DFT results

PdAu4In2 in Cmmm, neutral Pd-on-In antisite, 28-atom cell by DFT-PBEsol => mean density of states in a window of roughly ±0.4 eV centred on EF 0.358 states/eV per atom
NbN in P-62m, neutral N interstitial, 36-atom cell by DFT (r2SCAN) => mean density of states in a window of roughly ±0.4 eV centred on EF 0.098 states/eV per atom
tetragonal Mn₂Fe₅Ni₇ in P4/mmm by TM => mean density of states in a window of roughly ±0.4 eV centred on EF 0.892 states/eV per atom, spin polarisation of the electronic states near the Fermi level 3.56 %, max. atomic spin moment ms 2.602 Bohr magnetons
orthorhombic Ca₅MgGa₂ in Fmmm by r²SCAN+rVV10+SOC => mean density of states in a window of roughly ±0.4 eV centred on EF 0.828 states/eV per atom
cubic TaCo₂ in Fd-3m by DFT (LDA) => mean density of states in a window of roughly ±0.4 eV centred on EF 1.430 states/eV per atom, max. atomic spin moment ms 0.005 Bohr magnetons
orthorhombic CaAg₂TeSe₄ in Imma, neutral silver-site vacancy (site 2 of 2), supercell size: 32 atoms by BEEF-vdW => mean density of states in a window of roughly ±0.4 eV centred on EF 0.504 states/eV per atom
TiTa2Nb3C3 in R3, neutral Ti vacancy, 36-atom cell by hybrid DFT (HSE06) => mean density of states in a window of roughly ±0.4 eV centred on EF 0.403 states/eV per atom
orthorhombic Pt₄LiCu₁₁ in Pmmm, middle impurity pair by hybrid DFT (HSE06) => mean density of states in a window of roughly ±0.4 eV centred on EF 0.253 states/eV per atom
tetragonal SrZn₂InGa in I4mm by HISS => mean density of states in a window of roughly ±0.4 eV centred on EF 0.297 states/eV per atom
trigonal Sc₃SnCN in P-3m1 by vdW-DF-C09 (remark: doubtful) => mean density of states in a window of roughly ±0.4 eV centred on EF 0.355 states/eV per atom
Mg2TiGa in P4/mmm, Ta substituting for Ti, 1 in 8 by DFT-PBEsol => mean density of states in a window of roughly ±0.4 eV centred on EF 0.536 states/eV per atom
CaCu3Ir4O12 in Im-3 by PBEsol+U => mean density of states in a window of roughly ±0.4 eV centred on EF 0.730 states/eV per atom
monoclinic Ta₇Mo in P2/m, tungsten atom occupying a tantalum lattice site (site 2 of 4), substitution level 1/28 by r²SCAN+SOC => mean density of states in a window of roughly ±0.4 eV centred on EF 1.132 states/eV per atom
rhombohedral Mn₃Ga₄ in R-3m, neutral gallium-site vacancy (11-fold site), supercell size: 28 atoms by hybrid DFT (HSE06) => mean density of states in a window of roughly ±0.4 eV centred on EF 0.352 states/eV per atom, spin polarisation of the electronic states near the Fermi level -23.05 %, total magnetization of the cell 42.82 Bohr magnetons, max. atomic spin moment ms 3.872 Bohr magnetons
tetragonal YbNi₂Si₂ in I4/mmm, cobalt atom occupying a nickel lattice site, substitution level 1/10 by DFT-PBEsol (remark: doubtful: the average over energy may be far from the value at the Fermi level itself, and can even change the other way) => mean density of states in a window of roughly ±0.4 eV centred on EF 2.461 states/eV per atom
Ta3NbW2C3 in P3m1 by MS-PBEl => mean density of states in a window of roughly ±0.4 eV centred on EF 0.355 states/eV per atom